When ZrSnO4 (space group #13) is calculated with r2SCAN+rVV10, the net moment is 0.00 μB/atom. When Mo2Te3Se (space group #187) is calculated with r2SCAN+rVV10, the net moment is 0.00 μB/atom. When ScNi4P2 (space group #136) is calculated with r2SCAN, the net moment is 0.00 μB/atom. We ran r2SCAN+D4 on AgBi5Nb4O18 (space group Cm) and found that its net moment is 0.00 μB/atom. We ran r2SCAN on AgAuTeS3 (space group #14) and found that its net moment is 0.00 μB/atom. We ran r2SCAN on Sc5Ru (space group #12) and found that its net moment is 0.00 μB/atom. When FeCo4Ni4 (space group #139) is calculated with r2SCAN, the net moment is 1.42 μB/atom. When Sc5S6 (space group #12) is calculated with r2SCAN, the net moment is 0.00 μB/atom. We ran r2SCAN on Sc7ZrB24O48 (space group P1) (remark: the magnetic order is undecided) and found that its net moment is 0.01 μB/atom. When Cd2P2O7 (space group C2/m) is calculated with r2SCAN, the net moment is 0.00 μB/atom. When Ba2CrMoO6 (space group #225) is calculated with r2SCAN, the net moment is 0.20 μB/atom. When PrAg2In (space group #225) is calculated with r2SCAN (remark: 4f moments left out), the net moment is 0.00 μB/atom.